Simulation summary

As2Na2Pd in Cmcm by r2SCAN+rVV10 → net spin moment 0.00 μB per atom
YCr2Ge2 in I4/mmm by r2SCAN → net spin moment 0.00 μB per atom
BeCl5Rb3 in Fm-3m by r2SCAN+rVV10 → net spin moment 0.00 μB per atom
AlFe4Si8 in P4/mmm by r2SCAN → net spin moment 0.00 μB per atom
AlCa2Ir2 in C2/c by r2SCAN → net spin moment 0.00 μB per atom
lead monoxide in Pmn2_1 by HSE06+D3 → net spin moment 0.00 μB per atom
lithium hexaboride in Fm-3m by PBE → net spin moment 0.00 μB per atom
BBe2Cl2LiO3 in R3 by r2SCAN+rVV10 → net spin moment 0.00 μB per atom
Fe3W3O8 in C2 by r2SCAN+U (remark: the magnetic order is undecided) → net spin moment 0.00 μB per atom
CaMgTe2 in I-42d by r2SCAN+rVV10 → net spin moment 0.00 μB per atom
AuPd8 in I4/mmm by PBE → net spin moment 0.00 μB per atom
Co2MnWO6 in R3 by r2SCAN+U (remark: the magnetic order is undecided) → net spin moment 0.00 μB per atom
silver(III) fluoride in C2/c by r2SCAN → net spin moment 0.00 μB per atom
SrCrTeO6 in P-421m by r2SCAN+U+rVV10 → net spin moment 0.00 μB per atom
NbScTi2Zn2 in P4/mmm by PBE → net spin moment 0.00 μB per atom
ClLu3O4 in Cm by HSE06 → net spin moment 0.00 μB per atom